DFT results

CaZn₃Ge₂ [C2/m], (100) face, 21.5 Å film by vdW-DF2 => average DOS within approximately ±0.2 eV of the Fermi level 0.266 states/eV per atom
Pd2TeSe6 [P-31m], (0001) surface, 14.5 Å film by MVS => average DOS within approximately ±0.2 eV of the Fermi level 0.431 states/eV per atom
Hf₂FeCu [Fm3̄m] by r2SCAN+rVV10 => average DOS within approximately ±0.2 eV of the Fermi level 0.657 states/eV per atom, mean magnitude of the group velocity on the Fermi surface 3.927 10⁵ m/s, spin polarisation in the vicinity of the Fermi level -5.59 %, largest atomic spin magnetic moment 1.505 μB
HfTiNi₂ [R3̄m], (112̄0) face, 4.1 Å film by r²SCAN => average DOS within approximately ±0.2 eV of the Fermi level 1.033 states/eV per atom